Calculated properties

Compound	Theory	Valence-band offset (MgO minus CoAl<sub>2</sub>O<sub>4</sub>) [eV]	Conduction-band offset (MgO minus CoAl<sub>2</sub>O<sub>4</sub>) [eV]
MgO (100) (Fm-3m)/CoAl<sub>2</sub>O<sub>4</sub> (100) (Fd-3m) heterojunction	r2SCAN+rVV10 with HSE06 band edges	-0.0145	1.59